First-principles data

Si monovacancy near the interface between SiO$_{2}$ and Si(110), site with 4 bonded Si neighbours, 4.7 Å into Si from interface 1 | TASK (remark: one site in one model; shallow levels aren't counted) | stable defect charge at E$_{F}$ − E$_{V}$ = 0, with E$_{V}$ that of Si 0.00 e | most stable charge state for a Fermi level at the Si conduction-band edge -2 e
an O vacancy near the interface of HfO2/SiO2 on Si(001), 0.1 Å into the amorphous HfO2 from interface 2, the first interface of SiO2 with HfO2, at a site bonded to 2 Hf + 1 Si | hybrid DFT (HSE06) (remark: one site in one model; shallow levels aren't counted; a nearby site is lower; a lower state of another sort isn't counted; the defect moves or rebonds away from this site; includes a wider rearrangement of the stack; a lower structure may be missing) | stable defect charge at E$_{F}$ − E$_{V}$ = 0, with E$_{V}$ that of Si 2 e | most stable charge state for a Fermi level at the Si conduction-band edge 0.00 e